Computed values

compound; space group; method; result
monoclinic C₁₀H₈Br₄N₂Pt; Pc; r2SCAN+rVV10; "nearest neighbours (H–C) 1.08 Å; nearest neighbours (N–C) 1.34 Å; nearest neighbours (N–Pt) 2.05 Å; nearest neighbours (Pt–Br) 2.46 Å"
Ba2ThUS6; P21/c; r2SCAN+rVV10; "mean Bader charge (Ba) 1.53 e; mean Bader charge (Th) 2.36 e; mean Bader charge (U) 2.14 e; mean Bader charge (S) -1.26 e"
LaBiSe3; P21/m; r2SCAN shifted to the HSE06 gap + spin-orbit coupling; "refractive index at long wavelengths 3.56; electronic permittivity 12.7; refractive index at 589 nm 4.12; birefringence at long wavelengths 0.274; birefringence at 589 nm 0.337; onset of direct absorption at 1 per μm 0.86 eV"
Ra3Mg2As4; C2/m; r2SCAN+rVV10; states at Fermi level with spin-orbit coupling 0.04 per eV per atom
orthorhombic Sr₅Si₂As₆; Pbam; r2SCAN+rVV10; "mean Bader charge (Sr) 1.41 e; mean Bader charge (Si) 0.74 e; mean Bader charge (As) -1.42 e"
monoclinic Eu₂GeSe₄; P2₁; r2SCAN+rVV10; "electron mass (along b) 0.70 m_e; electron mass (at 6° from the normal to the ab plane) 0.92 m_e; electron mass (at 6° from a) 2.2 m_e"
orthorhombic Au₆MgY₅; Immm; r2SCAN; computed band gap with spin-orbit coupling 0.00 eV
tetragonal Pd₃RhCa₂As₄; P4̄m2; r2SCAN; computed band gap 0.00 eV
hexagonal PtFe₃Ta₂; P6₃/mmc; r2SCAN; "mean Bader basin volume (Ta) 15.1 Å³; mean Bader basin volume (Fe) 12.0 Å³; mean Bader basin volume (Pt) 19.6 Å³"
monoclinic ScNaSiS₄; P2₁/m; r2SCAN shifted to the HSE06 gap; "onset of direct absorption at 1 per μm 3.23 eV; computed onset above band gap 0.28 eV; onset of direct absorption at 10 per μm 3.94 eV; direct absorption at 589 nm 0.00 per μm; efficiency of an ideal solar cell 0.5 μm thick by direct absorption 2.7 %"
tetragonal Pd₁₂Mn₃Sb; P4/mmm; r2SCAN; net magnetic moment 0.93 μB/atom
orthorhombic Al₃PdBa; Cmcm; r2SCAN; "elastic constant (C44) 45.1 GPa; elastic constant (C55) 49.7 GPa; elastic constant (C66) 39.6 GPa"